First-principles data

Task: estimate the HSE06 on r2SCAN geometries result for a Zn atom (bonded to 3 O and 1 H; to 4 O without the defect; 1.74 Å from the defect) at an O vacancy holding two H (charge 0; as two H on metals; the missing O was bonded to 4 Zn; nearest metals Zn at 1.9 Å, Zn at 1.9 Å, Zn at 1.9 Å, Zn at 2.2 Å and Ga at 3.5 Å) in a-InGaZnO (In:Ga:Zn = 5:1:6) (remark: such values missed their lab check; a learned potential made the glass).
Answer: ⁶⁷Zn C_Q -21.7 MHz

Task: estimate the LAK on r2SCAN geometries result for a Zn atom (bonded to 5 O; to 4 O without the defect; 2.83 Å from the defect) at an O vacancy (charge +2; the missing O was bonded to 1 Ga and 2 Zn; nearest metals Zn at 1.9 Å, Ga at 2.4 Å, Zn at 2.4 Å, Ga at 2.7 Å and Zn at 2.8 Å) in a-GaZnO (Ga:Zn = 1:1) (remark: such values missed their lab check; a learned potential made the glass; the sign means little, as η is near 1).
Answer: ⁶⁷Zn C_Q -12.2 MHz

Q: What does HSE06 on r2SCAN geometries give for a Zn atom (bonded to 4 O; 3.56 Å from the defect) at an O vacancy holding two H (charge 0; as two H on metals; the missing O was bonded to 2 In and 1 Zn; nearest metals Zn at 1.9 Å, In at 2.2 Å, In at 2.4 Å, Zn at 3.2 Å and In at 3.4 Å) in a-InZnO (In:Zn = 5:1) (remark: such values missed their lab check; a learned potential made the glass; the structure isn't a minimum in HSE06)?
A: The ⁶⁷Zn C_Q is -15.7 MHz.

Task: estimate the HSE06 on r2SCAN geometries result for a Zn atom (bonded to 4 O; 3.54 Å from the defect) at interstitial H (charge +1; as a hydroxyl; nearest metals Ga at 2.5 Å, Zn at 2.6 Å, Ga at 3.2 Å, Zn at 3.3 Å and Ga at 3.3 Å) in amorphous Ga-Zn oxide (Ga:Zn = 2:1) (remark: such values missed their lab check; a learned potential made the glass; includes a lasting rearrangement of the glass).
Answer: ⁶⁷Zn C_Q 47.3 MHz

Task: estimate the r²SCAN result for a Zn atom (bonded to 4 O at 1.86 to 2.09 Å) in amorphous In-Zn oxide (In:Zn = 2:1) (defect-free, quenched sample 6) (remark: such values missed their lab check; a learned potential made the glass).
Answer: ⁶⁷Zn C_Q 25.6 MHz and electric field gradient asymmetry parameter 0.54

Task: estimate the r²SCAN result for a Zn atom (bonded to 4 O at 1.91 to 2.01 Å) in a-InGaZnO (In:Ga:Zn = 1:3:6) (melt-quench model no. 8, without defects) (remark: such values missed their lab check; a learned potential made the glass; the sign means little, as η is near 1).
Answer: ⁶⁷Zn C_Q -21.2 MHz and electric field gradient asymmetry parameter 0.92

Q: What does r²SCAN give for a Zn atom (bonded to 4 O and 1 H; to 4 O without the defect; 1.86 Å from the defect) at interstitial H (charge -1; as H on metal; nearest metals Ga at 1.7 Å, Zn at 1.9 Å, Zn at 2.6 Å, Ga at 3.1 Å and Ga at 3.3 Å) in a-InGaZnO (In:Ga:Zn = 1:4:1) (remark: such values missed their lab check; a learned potential made the glass; usually not the lowest form at this charge)?
A: The ⁶⁷Zn C_Q is -20.8 MHz and the electric field gradient asymmetry parameter is 0.50.

Q: What does r²SCAN give for a Zn atom (bonded to 4 O; 2.48 Å from the defect) at interstitial H (charge +1; as a hydroxyl; nearest metals Zn at 2.5 Å, Zn at 2.5 Å, Zn at 2.6 Å, Zn at 2.8 Å and Zn at 2.9 Å) in amorphous Ga-Zn oxide (Ga:Zn = 1:5) (remark: such values missed their lab check; a learned potential made the glass; includes a lasting rearrangement of the glass; the sign means little, as η is near 1)?
A: The ⁶⁷Zn C_Q is -14.4 MHz and the electric field gradient asymmetry parameter is 0.91.

Q: What does LAK on r2SCAN geometries give for a Zn atom (neighbours O at 1.92, 1.99 and 2.00 Å; H at 1.75 Å; nearest metal Zn at 3.02 Å; 1.75 Å from the defect) at an O vacancy holding two H (charge 0; as two H on metals; the missing O was bonded to 1 In and 3 Zn; nearest metals Zn at 1.9 Å, Zn at 2.0 Å, In at 2.1 Å, Zn at 2.7 Å and Zn at 2.9 Å) in a-InZnO (In:Zn = 1:2) (remark: such values missed their lab check; a learned potential made the glass)?
A: The ⁶⁷Zn C_Q is 18.8 MHz and the electric field gradient asymmetry parameter is 0.58.

Task: estimate the r²SCAN result for a Zn atom (bonded to 4 O at 1.95 to 2.02 Å) in a-GaZnO (Ga:Zn = 1:2) (melt-quench model no. 6, without defects) (remark: such values missed their lab check; a learned potential made the glass).
Answer: ⁶⁷Zn C_Q 22.0 MHz and electric field gradient asymmetry parameter 0.30

Task: estimate the LAK on r2SCAN geometries result for a Zn atom (bonded to 5 O; 3.63 Å from the defect) at an O vacancy (charge 0; the missing O was bonded to 1 In, 1 Ga and 1 Zn; nearest metals Ga at 1.4 Å, Zn at 1.6 Å, In at 2.1 Å, Zn at 3.3 Å and Zn at 3.4 Å) in a-InGaZnO (In:Ga:Zn = 5:1:3) (remark: such values missed their lab check; a learned potential made the glass).
Answer: ⁶⁷Zn C_Q 22.8 MHz

Task: estimate the HSE06 on r2SCAN geometries result for a Zn atom (bonded to 4 O; 3.59 Å from the defect) at an O vacancy (charge +2; the missing O was bonded to 1 In and 2 Zn; nearest metals Zn at 2.0 Å, Zn at 2.1 Å, In at 2.2 Å, Zn at 3.4 Å and Zn at 3.6 Å) in a-InZnO (In:Zn = 1:1) (remark: such values missed their lab check; a learned potential made the glass).
Answer: ⁶⁷Zn C_Q -19.4 MHz